[r2SCAN] epsilon-ferric oxide: Curie–Weiss θ = -1470 K; vs experiment: Fe2O3 (hematite, R-3c): Curie-Weiss temperature -2000 K
[r²SCAN+rVV10] UCdBa2S5 (Cmc2_1, orthorhombic): 300 K effective density of valence-band states NV = 8.8e+19 cm⁻³, separation of the two highest valence bands in the VBM spin channel = 0.00 eV, separation of the valence-band edges of the two spin channels = 1.37 eV
[r2SCAN] Mg3BiN (C2/m): interband part of Im ε(ω) at a photon energy of 3 eV = 9.1, interband part of Im ε(ω) at a photon energy of 5 eV = 6.5
[HSE06] AmAlRa2O5 (P2_1, monoclinic): computed direct band gap = 2.60 eV